Calculated properties

a-SiO2 with 4.1 surface OH sites per nm², band of the Si-O stretch of OH bonded to Hf and Si (one mode per cell) at the reacting site after the step O-H* + O-Hf(OMe)3* → (O)2Hf(OMe)2* + MeOH (earlier: Hf(OMe)4 monomer binds at O-H and loses OMe as MeOH), 1.5 nm² cell; GGA-PBEsol (remark: not checked against measurements; one small patch, and a learned potential made the glass; the product may have lower forms; rough, from few k-points); in-plane infrared intensity I_x + I_y per cell 270 km/mol